Simulation summary

Crystal	Case	Functional	Remark	Core-level Mo 3d5/2 binding energy (from the Fermi level, calibrated to one measured line) [eV]	Core-level Mo 3d5/2 binding-energy shift (relative to the substrate's own line) [eV]	Initial-state part of the Mo 3d5/2 shift (relative to the substrate's own line) [eV]	Final-state (screening) part of the Mo 3d5/2 shift (relative to the substrate's own line) [eV]
Mo(110), with half a layer of O in threefold hollows (2×1)	surface Mo atom (bonded to O, H and 10 Mo; 1.2 Å below the adsorbate-free surface's top heavy atom; one of 2 alike) beside the adsorbed product of the step H2 → H* + H* (H2 dissociates at a bond to H), coverage 0.89 per nm²	r²SCAN ΔSCF on r²SCAN+rVV10 geometries	the product may have lower forms	228.08	0.18	0.29	-0.11